Computed values

Within r2SCAN+rVV10, P-3m1 Ba3MgNb2O9(11-20) on Fm-3m HfO2(110) is found to have a work of separation W_sep of 1.64 J m-2, a shortest interatomic distance across the interface of 1.99 Å and an interface dipole barrier of 0.447 eV.
Within r2SCAN+rVV10 with HSE06 band edges, Fm-3m Ba2MgWO6(110) on I-42d CuGaS2(101) is found to have a valence band offset (film relative to the substrate) of -3.02 eV and a conduction band offset (film relative to the substrate) of -0.912 eV.
Within r2SCAN with HSE06 band edges, a NiGe/BeTe (001) stack (remark: this method failed a lab check: a barrier's change between two contacts on one III–V crystal; this method failed a lab check: a barrier's change between two nitrides or other such compounds on Si or Ge) is found to have a Schottky barrier to the conduction band of 1.66 eV and a Schottky barrier to the valence band of 0.745 eV.
the TlBr (110)/BaSnO3 (110) heterointerface, fit 2 was studied in r2SCAN+rVV10 with HSE06 band edges, where its valence band offset (film relative to the substrate) equals 1.26 eV and its conduction band offset (film relative to the substrate) equals 0.529 eV.